{"compound": "loss of one Cl atom from adsorbed MoCl2 to the Mo(110) surface, leaving MoCl* and Cl*, at a nitrogen precoverage of 7.1 atoms per nm²", "system": "supercell area of 1.12 nm²", "method": "harmonic transition-state theory on optB88-vdW//rev-vdW-DF2", "remark": "the same calculation in rev-vdW-DF2 missed its lab check on clean surfaces' barriers; the layer rearranges into a higher form than its reference, and a lower one may exist; the saddle has no imaginary mode on a rigid slab", "log10 of the forward rate constant in s⁻¹ (200 °C)": 12.3, "log10 of the forward rate constant in s⁻¹ (300 °C)": 12.4, "log10 of the forward rate constant in s⁻¹ (400 °C)": 12.4, "log10 of the backward rate constant in s⁻¹ (300 °C, per site at unit coverages)": 10.5}
{"compound": "breakdown of RuH2(PF3)3 already adsorbed on ruthenium (0001) into RuH2(PF3)2* and PF3*", "method": "harmonic transition-state theory on optB88-vdW//rev-vdW-DF2", "remark": "the same calculation in rev-vdW-DF2 missed its lab check on barriers; an earlier saddle may be higher", "log10 of the forward rate constant in s⁻¹ (200 °C)": 11.2, "log10 of the forward rate constant in s⁻¹ (300 °C)": 11.5, "log10 of the forward rate constant in s⁻¹ (400 °C)": 11.7}
{"compound": "reaction SiH3Cl* → SiH2Cl* + H* on Si-terminated ZrSi2(021) (axes c < a < b)", "method": "harmonic transition-state theory on RPBE//rev-vdW-DF2", "remark": "DFT didn't follow the whole path", "log10 of the forward rate constant in s⁻¹ (200 °C)": 8.3, "log10 of the forward rate constant in s⁻¹ (300 °C)": 9.0, "log10 of the forward rate constant in s⁻¹ (400 °C)": 9.4, "log10 of the backward rate constant in s⁻¹ (300 °C, per site at unit coverages)": 0.2, "log10 of the reaction probability per collision from the gas (300 °C)": -7.6}
{"compound": "the reaction AlI* → Al* + I* on Al-terminated θ-CuAl2(001)", "method": "harmonic transition-state theory on r2SCAN+rVV10//rev-vdW-DF2", "remark": "the same calculation in rev-vdW-DF2 missed its lab check on barriers", "log10 of the forward rate constant in s⁻¹ (200 °C)": 10.5, "log10 of the forward rate constant in s⁻¹ (300 °C)": 10.8, "log10 of the forward rate constant in s⁻¹ (400 °C)": 11.0, "log10 of the backward rate constant in s⁻¹ (300 °C, per site at unit coverages)": 7.7, "log10 of the reaction probability per collision from the gas (300 °C)": 0.0}
{"compound": "reaction TaH* → Ta* + H* on N-terminated ε-TaN(10-11)", "method": "harmonic transition-state theory on optB88-vdW//rev-vdW-DF2", "remark": "the same calculation in rev-vdW-DF2 missed its lab check on barriers", "log10 of the forward rate constant in s⁻¹ (200 °C)": 6.5, "log10 of the forward rate constant in s⁻¹ (300 °C)": 7.7, "log10 of the forward rate constant in s⁻¹ (400 °C)": 8.5, "log10 of the backward rate constant in s⁻¹ (300 °C, per site at unit coverages)": 9.1}
{"compound": "surface reaction NH3* + I* ⟶ NH2* + HI* on the N/Ti-terminated TiN(100) slab", "method": "harmonic transition-state theory on RPBE//rev-vdW-DF2", "remark": "a lower minimum lies just before the saddle", "log10 of the forward rate constant in s⁻¹ (200 °C, per site at unit coverages)": -6.8, "log10 of the forward rate constant in s⁻¹ (300 °C, per site at unit coverages)": -3.3, "log10 of the forward rate constant in s⁻¹ (400 °C, per site at unit coverages)": -0.8}
{"compound": "splitting of adsorbed CO into adsorbed carbon and adsorbed O on Al-terminated Al3Ta(110)", "method": "harmonic transition-state theory on rev-vdW-DF2", "remark": "this method missed its lab check on barriers", "log10 of the forward rate constant in s⁻¹ (200 °C)": 4.2, "log10 of the forward rate constant in s⁻¹ (300 °C)": 5.5, "log10 of the forward rate constant in s⁻¹ (400 °C)": 6.5, "log10 of the backward rate constant in s⁻¹ (300 °C, per site at unit coverages)": -0.4, "log10 of the reaction probability per collision from the gas (300 °C)": -2.4}
{"compound": "reaction Al(Me-amd)(CH3)* → Al(Me-amd)* + CH3* on Ni(111)", "system": "Me-amd: N,N'-dimethylacetamidinate", "method": "harmonic transition-state theory on optB88-vdW//rev-vdW-DF2", "remark": "the same calculation in rev-vdW-DF2 missed its lab check on barriers", "log10 of the forward rate constant in s⁻¹ (200 °C)": 10.4, "log10 of the forward rate constant in s⁻¹ (300 °C)": 11.3, "log10 of the forward rate constant in s⁻¹ (400 °C)": 11.8, "log10 of the backward rate constant in s⁻¹ (300 °C, per site at unit coverages)": 9.3}
{"compound": "formation of cyclo[CCHCHCHCHCH]* and H* from cyclo[CCHCH2CHCHCH]* on the Co(0001) facet", "method": "harmonic transition-state theory on rev-vdW-DF2", "remark": "this method missed its lab check on barriers", "log10 of the forward rate constant in s⁻¹ (200 °C)": 8.0, "log10 of the forward rate constant in s⁻¹ (300 °C)": 8.9, "log10 of the forward rate constant in s⁻¹ (400 °C)": 9.5, "log10 of the backward rate constant in s⁻¹ (300 °C, per site at unit coverages)": 3.5}
{"compound": "the reaction Rh(CH2CHCH2)* → Rh* + CH2CHCH2* on Rh(211)", "method": "harmonic transition-state theory on RPBE//rev-vdW-DF2", "remark": "no saddle was found on the path", "log10 of the forward rate constant in s⁻¹ (200 °C)": 13.0, "log10 of the forward rate constant in s⁻¹ (300 °C)": 13.1, "log10 of the forward rate constant in s⁻¹ (400 °C)": 13.1, "log10 of the backward rate constant in s⁻¹ (300 °C, per site at unit coverages)": 11.1}
{"compound": "CNH* → CN* + H* on the Al-terminated Al3Ti(110) surface", "method": "harmonic transition-state theory on RPBE//rev-vdW-DF2", "log10 of the forward rate constant in s⁻¹ (200 °C)": 2.4, "log10 of the forward rate constant in s⁻¹ (300 °C)": 4.4, "log10 of the forward rate constant in s⁻¹ (400 °C)": 5.8, "log10 of the backward rate constant in s⁻¹ (300 °C, per site at unit coverages)": 4.2}
{"compound": "C2H6* → 2 CH3* on Si-terminated NiSi2(111)", "method": "harmonic transition-state theory on RPBE//rev-vdW-DF2", "remark": "the reactant is unbound in this method, so this means little", "log10 of the forward rate constant in s⁻¹ (200 °C)": -10.1, "log10 of the forward rate constant in s⁻¹ (300 °C)": -6.1, "log10 of the forward rate constant in s⁻¹ (400 °C)": -3.3}
{"compound": "reaction W(N(CH3)2)* + H* → W* + HN(CH3)2* on W(110)", "method": "harmonic transition-state theory on optB88-vdW//rev-vdW-DF2", "remark": "the same calculation in rev-vdW-DF2 missed its lab check on barriers; the saddle is only one stage's, and another may be higher; DFT didn't follow the whole path", "log10 of the forward rate constant in s⁻¹ (200 °C, per site at unit coverages)": -0.5, "log10 of the forward rate constant in s⁻¹ (300 °C, per site at unit coverages)": 2.0, "log10 of the forward rate constant in s⁻¹ (400 °C, per site at unit coverages)": 3.7, "log10 of the backward rate constant in s⁻¹ (300 °C, per site at unit coverages)": 8.1}
{"compound": "dissociation of adsorbed cyclo[CH2CHCHCHCHCH] into adsorbed C6H6 and H on the Ir(111) surface", "method": "harmonic transition-state theory on optB88-vdW//rev-vdW-DF2", "remark": "the same calculation in rev-vdW-DF2 missed its lab check on barriers", "log10 of the forward rate constant in s⁻¹ (200 °C)": 8.2, "log10 of the forward rate constant in s⁻¹ (300 °C)": 9.0, "log10 of the forward rate constant in s⁻¹ (400 °C)": 9.6, "log10 of the backward rate constant in s⁻¹ (300 °C, per site at unit coverages)": 4.6}
{"compound": "elementary step cyclo[CH2CH2CH2CHCH]_ads → cyclo[CH2CH2CHCHCH]_ads + H_ads at the Si-terminated TaSi2(10-12) surface", "method": "harmonic transition-state theory on rev-vdW-DF2", "remark": "this method missed its lab check on barriers", "log10 of the forward rate constant in s⁻¹ (200 °C)": 7.3, "log10 of the forward rate constant in s⁻¹ (300 °C)": 8.3, "log10 of the forward rate constant in s⁻¹ (400 °C)": 9.0, "log10 of the backward rate constant in s⁻¹ (300 °C, per site at unit coverages)": 7.4, "log10 of the reaction probability per collision from the gas (300 °C)": -1.1}
{"compound": "CH2NH* → CH2* + NH* over Ni-terminated δ-Ni2Si (100) (b < a < c)", "method": "harmonic transition-state theory on RPBE//rev-vdW-DF2", "log10 of the forward rate constant in s⁻¹ (200 °C)": -1.4, "log10 of the forward rate constant in s⁻¹ (300 °C)": 1.2, "log10 of the forward rate constant in s⁻¹ (400 °C)": 3.0, "log10 of the backward rate constant in s⁻¹ (300 °C, per site at unit coverages)": 2.6, "log10 of the reaction probability per collision from the gas (300 °C)": -10.0}
{"compound": "AlI3* + RhCl3* → AlClI3* + RhCl2* on RhAl(110) (Al/Rh termination)", "method": "harmonic transition-state theory on rev-vdW-DF2", "remark": "this method missed its lab check on barriers; close to its periodic image, so may depend on the cell's size; further bonds break past the saddle", "log10 of the forward rate constant in s⁻¹ (200 °C, per site at unit coverages)": 10.2, "log10 of the forward rate constant in s⁻¹ (300 °C, per site at unit coverages)": 10.5, "log10 of the forward rate constant in s⁻¹ (400 °C, per site at unit coverages)": 10.7, "log10 of the backward rate constant in s⁻¹ (300 °C, per site at unit coverages)": 6.5}
{"compound": "surface dissociation step CH2CCHCC* + * → CHCCHCC* + H* on Al/Ni-terminated NiAl(110)", "method": "harmonic transition-state theory on rev-vdW-DF2", "remark": "this method missed its lab check on barriers", "log10 of the forward rate constant in s⁻¹ (200 °C)": 2.7, "log10 of the forward rate constant in s⁻¹ (300 °C)": 4.6, "log10 of the forward rate constant in s⁻¹ (400 °C)": 5.9, "log10 of the backward rate constant in s⁻¹ (300 °C, per site at unit coverages)": 8.6}
{"compound": "surface reaction CH3CHCH2(ads) + O(ads) → CH2CHCH2(ads) + OH(ads) on Cu(111)", "method": "harmonic transition-state theory on r2SCAN+rVV10//rev-vdW-DF2", "remark": "the same calculation in rev-vdW-DF2 missed its lab check on barriers; a lower minimum lies just before the saddle", "log10 of the forward rate constant in s⁻¹ (200 °C, per site at unit coverages)": 8.4, "log10 of the forward rate constant in s⁻¹ (300 °C, per site at unit coverages)": 9.1, "log10 of the forward rate constant in s⁻¹ (400 °C, per site at unit coverages)": 9.6}
{"compound": "surface reaction SiCl2F2* → SiCl2F* + F* on the Si-terminated MnP-type RhSi(011) surface (axes b < a < c)", "method": "harmonic transition-state theory on optB88-vdW//rev-vdW-DF2", "remark": "the same calculation in rev-vdW-DF2 missed its lab check on barriers; further bonds break past the saddle", "log10 of the forward rate constant in s⁻¹ (200 °C)": 3.4, "log10 of the forward rate constant in s⁻¹ (300 °C)": 4.9, "log10 of the forward rate constant in s⁻¹ (400 °C)": 6.0, "log10 of the backward rate constant in s⁻¹ (300 °C, per site at unit coverages)": -4.0, "log10 of the reaction probability per collision from the gas (300 °C)": -7.3}
{"compound": "TiSi2(131) surface step SiH2Br(ad) → SiHBr(ad) + H(ad) (Strukturbericht C54, Si/Ti-terminated, cell edges a < b < c)", "method": "harmonic transition-state theory on r2SCAN+rVV10//rev-vdW-DF2", "remark": "the same calculation in rev-vdW-DF2 missed its lab check on barriers; the barrier may be too low, as DFT didn't follow the whole path", "log10 of the forward rate constant in s⁻¹ (200 °C)": 10.1, "log10 of the forward rate constant in s⁻¹ (300 °C)": 10.7, "log10 of the forward rate constant in s⁻¹ (400 °C)": 11.1, "log10 of the backward rate constant in s⁻¹ (300 °C, per site at unit coverages)": 7.2}
{"compound": "cleavage of a bond to Cl in SiCl2N(C(CH3)(NCH3))(CH3)* forming SiClN(C(CH3)(NCH3))(CH3)* and Cl* on NiSi(111) terminated by a mixed Ni/Si layer", "method": "harmonic transition-state theory on r2SCAN+rVV10//rev-vdW-DF2", "remark": "the same calculation in rev-vdW-DF2 missed its lab check on barriers", "log10 of the forward rate constant in s⁻¹ (200 °C)": 7.8, "log10 of the forward rate constant in s⁻¹ (300 °C)": 9.0, "log10 of the forward rate constant in s⁻¹ (400 °C)": 9.8, "log10 of the backward rate constant in s⁻¹ (300 °C, per site at unit coverages)": 5.9}
{"compound": "CH2OH* → HCHO* + H* on Ru/Si-terminated RuSi(110) with the CsCl structure", "method": "harmonic transition-state theory on optB88-vdW//rev-vdW-DF2", "remark": "the same calculation in rev-vdW-DF2 missed its lab check on barriers", "log10 of the forward rate constant in s⁻¹ (200 °C)": 7.6, "log10 of the forward rate constant in s⁻¹ (300 °C)": 8.4, "log10 of the forward rate constant in s⁻¹ (400 °C)": 9.1, "log10 of the backward rate constant in s⁻¹ (300 °C, per site at unit coverages)": 4.7}
{"compound": "the reaction PF2* → PF* + F* on Si-terminated IrSi(011) (axes b < a < c)", "method": "harmonic transition-state theory on r2SCAN+rVV10//rev-vdW-DF2", "remark": "the same calculation in rev-vdW-DF2 missed its lab check on barriers", "log10 of the forward rate constant in s⁻¹ (200 °C)": 7.6, "log10 of the forward rate constant in s⁻¹ (300 °C)": 8.5, "log10 of the forward rate constant in s⁻¹ (400 °C)": 9.2, "log10 of the backward rate constant in s⁻¹ (300 °C, per site at unit coverages)": -0.3}
{"compound": "the reaction Al(CH3)3Cl* + Ir(CO)3* → Ir(CH3)(CO)3* + Al(CH3)2Cl* on Al/Ir-terminated IrAl(110)", "method": "harmonic transition-state theory on RPBE//rev-vdW-DF2", "remark": "only an estimate, as no saddle converged", "log10 of the forward rate constant in s⁻¹ (200 °C, per site at unit coverages)": -3.5, "log10 of the forward rate constant in s⁻¹ (300 °C, per site at unit coverages)": -0.9, "log10 of the forward rate constant in s⁻¹ (400 °C, per site at unit coverages)": 0.9, "log10 of the backward rate constant in s⁻¹ (300 °C, per site at unit coverages)": -8.8}
{"compound": "breakdown of CH3NH2 already adsorbed on Co/Si-terminated CoSi(100) into CH3* and NH2*", "method": "harmonic transition-state theory on optB88-vdW//rev-vdW-DF2", "remark": "the same calculation in rev-vdW-DF2 missed its lab check on barriers; only an estimate, as no saddle converged", "log10 of the forward rate constant in s⁻¹ (200 °C)": -4.8, "log10 of the forward rate constant in s⁻¹ (300 °C)": -1.8, "log10 of the forward rate constant in s⁻¹ (400 °C)": 0.4, "log10 of the backward rate constant in s⁻¹ (300 °C, per site at unit coverages)": -5.3, "log10 of the reaction probability per collision from the gas (300 °C)": -6.6}
{"compound": "HfNCl* → HfN* + Cl* on the Hf/N-terminated HfN(100) surface", "method": "harmonic transition-state theory on optB88-vdW//rev-vdW-DF2", "remark": "the same calculation in rev-vdW-DF2 missed its lab check on barriers; the program warned about an electronic state", "log10 of the forward rate constant in s⁻¹ (200 °C)": 5.7, "log10 of the forward rate constant in s⁻¹ (300 °C)": 6.9, "log10 of the forward rate constant in s⁻¹ (400 °C)": 7.7, "log10 of the backward rate constant in s⁻¹ (300 °C, per site at unit coverages)": 9.7}
{"compound": "SiCl4* → SiCl3* + Cl* on the Si-terminated Mo5Si3(110) surface", "method": "harmonic transition-state theory on r2SCAN+rVV10//rev-vdW-DF2", "remark": "the same calculation in rev-vdW-DF2 missed its lab check on barriers", "log10 of the forward rate constant in s⁻¹ (200 °C)": 5.3, "log10 of the forward rate constant in s⁻¹ (300 °C)": 6.6, "log10 of the forward rate constant in s⁻¹ (400 °C)": 7.4, "log10 of the backward rate constant in s⁻¹ (300 °C, per site at unit coverages)": -6.4, "log10 of the reaction probability per collision from the gas (300 °C)": -5.8}
{"compound": "MoNI3(ad) → MoNI2(ad) + I(ad) on β-Mo2N(001) (Mo/N-terminated)", "method": "harmonic transition-state theory on RPBE//rev-vdW-DF2", "remark": "the program warned about an electronic state", "log10 of the forward rate constant in s⁻¹ (200 °C)": 11.8, "log10 of the forward rate constant in s⁻¹ (300 °C)": 11.9, "log10 of the forward rate constant in s⁻¹ (400 °C)": 11.9, "log10 of the backward rate constant in s⁻¹ (300 °C, per site at unit coverages)": 7.9}
{"compound": "the reaction cyclo[CH(SiI3)CHCHCHCH]* → (Cp)* + SiI3* on Si-terminated PtSi(011) (axes b < a < c)", "method": "harmonic transition-state theory on optB88-vdW//rev-vdW-DF2", "remark": "the same calculation in rev-vdW-DF2 missed its lab check on barriers", "log10 of the forward rate constant in s⁻¹ (200 °C)": 0.9, "log10 of the forward rate constant in s⁻¹ (300 °C)": 3.2, "log10 of the forward rate constant in s⁻¹ (400 °C)": 4.9, "log10 of the reaction probability per collision from the gas (300 °C)": 0.0}
{"compound": "the reaction CH2C* + O* → CHC* + OH* on Pt(111)", "method": "harmonic transition-state theory on optB88-vdW//rev-vdW-DF2", "remark": "the same calculation in rev-vdW-DF2 missed its lab check on barriers", "log10 of the forward rate constant in s⁻¹ (200 °C, per site at unit coverages)": -1.2, "log10 of the forward rate constant in s⁻¹ (300 °C, per site at unit coverages)": 1.3, "log10 of the forward rate constant in s⁻¹ (400 °C, per site at unit coverages)": 3.1, "log10 of the backward rate constant in s⁻¹ (300 °C, per site at unit coverages)": 8.6}
{"compound": "elementary step Al(C2H5)2* + RuCl4* → Al(C2H5)2Cl* + RuCl3* on Al-terminated RuAl(100)", "method": "harmonic transition-state theory on optB88-vdW//rev-vdW-DF2", "remark": "the same calculation in rev-vdW-DF2 missed its lab check on barriers", "log10 of the forward rate constant in s⁻¹ (200 °C, per site at unit coverages)": 11.6, "log10 of the forward rate constant in s⁻¹ (300 °C, per site at unit coverages)": 11.8, "log10 of the forward rate constant in s⁻¹ (400 °C, per site at unit coverages)": 11.9}